[r2SCAN+rVV10] organosilicate glass (SiCOH) with one methyl group to three Si (modelled as Si30C10O55H30), reaction Si-O + HCl → Si-Cl + H-O of one molecule with one Si-O bond, at one 1.62 Å bond picked as typical, with the attacked Si bonded to 4 O, and the leaving O to 2 Si at an angle of 132° to the bond (remark: not checked against measurements; the glass is a bond-switching model): energy of the molecule beside the bond before it reacts (relative to the free gas and the empty glass) = -0.35 eV
[harmonic transition-state theory on r2SCAN+rVV10//rev-vdW-DF2] breakup of a C6 chain into CCCC and C2 (all adsorbed) on the nickel/silicon-terminated (111) face of NiSi, chain-C6: a chain of bare carbon atoms (remark: the same calculation in rev-vdW-DF2 missed its lab check on barriers; the surface itself rearranges; the saddle has no imaginary mode on a rigid slab; the barrier may be too low, as DFT didn't follow the whole path): log10 of the forward rate constant in s⁻¹ (200 °C) = -1.0, log10 of the forward rate constant in s⁻¹ (300 °C) = 1.6, log10 of the forward rate constant in s⁻¹ (400 °C) = 3.4
[DFT-PBEsol] 4-atom platinum cluster on the (110) surface of tantalum, putative global minimum, unreacted with the surface (remark: the same calculation in r2SCAN+rVV10 missed its lab check; the program warned about an electronic state): binding energy per atom against free atoms (positive if bound) = 7.67 eV
[a collision-limit estimate on ωB97M-V//PBE0-D3(BJ)] gas-phase reaction GeCl3(Me-amd) → GeCl3 + Me-amd, Me-amd: N,N'-dimethylacetamidinato (remark: not checked against measurements; unsure, as CCSD(T) disagrees): log10 of an upper bound on the high-pressure rate constant in s⁻¹ (200 °C) = -15.0, log10 of an upper bound on the high-pressure rate constant in s⁻¹ (300 °C) = -8.9, log10 of an upper bound on the high-pressure rate constant in s⁻¹ (400 °C) = -4.6
[DFT-r2SCAN] diamond cubic silicon (Fd-3m, No. 227), substitutional C paired with an O interstitial, charge 0, Cs symmetry, atom: the defect's O, with 2 Si as neighbours: single-atom (Einstein) wavenumber (stiffest axis, with all other atoms held) = 1010 cm-1, single-atom (Einstein) wavenumber (middle axis, with all other atoms held) = 238 cm-1, single-atom (Einstein) wavenumber (softest axis, with all other atoms held) = 159 cm-1
[ωB97M-V without VV10//ωB97X-D3(BJ)] gaseous PdCp(NH2), name: amido(cyclopentadienyl)palladium (remark: not checked against measurements): mean static electronic polarizability = 15.7 Å³
[DFT-HSE06] F_O in a-In2O3, fourfold oxygen site, In–O bonds of 2.10, 2.18, 2.21 and 2.22 Å before substitution, ε_F at the CBM, ½F2 and ½O2 as references (remark: a learned potential made the glass; not checked against measurements; one site in one model; in a larger cell the conduction band may take its electrons; includes a lasting rearrangement of the glass): formation energy (charge -1) = 0.75 eV
[B2GP-PLYP-D3(BJ)//ωB97X-D3(BJ)] ionizing electron–WOCl4(AsH3) collision in the gas phase that yields the WOCl4 cation, a neutral AsH3 fragment and 2 free electrons (remark: not checked against measurements): thermochemical threshold energy at 0 K = 10.83 eV
[HSE06 ΔSCF on r2SCAN geometries] amorphous In-Ga-Zn oxide (In:Ga:Zn = 1:1:4), O atom (neighbours Ga at 1.89 Å (which has 4 O), Zn at 1.91 Å (4 O), In at 2.13 Å (5 O); 2.3 Å from the defect) at an O vacancy (charge +2; the missing O was bonded to 1 In, 1 Ga and 1 Zn; nearest metals In at 2.3 Å, Zn at 2.5 Å, Ga at 2.7 Å, In at 3.4 Å and In at 3.5 Å) (remark: not checked against measurements; a learned potential made the glass; without the cell's charged background, about 0.2 eV higher per unit of positive charge): core-level O 1s binding-energy shift (relative to its element's mean in the defect-free film) = 0.16 eV
[ωB97M-V//ωB97X-D3(BJ)] the gas-phase dissociation SiMeF3⁺ → SiMeF2 + F⁺ (remark: not checked against measurements): dissociation energy at 0 K = 12.80 eV
[B2GP-PLYP-D3(BJ)//ωB97X-D3(BJ)] gaseous Sr(C5Me5), name: (pentamethylcyclopentadienyl)strontium (remark: not checked against measurements): vertical ionization energy = 4.74 eV, adiabatic ionization energy = 4.67 eV, vertical electron affinity = 0.67 eV, adiabatic electron affinity = 0.75 eV, anion vertical detachment energy = 0.78 eV
[r2SCAN-D4//ωB97X-D3(BJ)] gas-phase oxidative addition Ir(acac)(CO)2 + N2H4 → Ir(acac)(NH2)2(CO)2, acac: acetylacetonate (remark: the same calculation in ωB97M-V missed its lab check on activation energies; spin-contaminated): activation enthalpy at 298 K (from separated reactants, singlet path) = 161.8 kJ/mol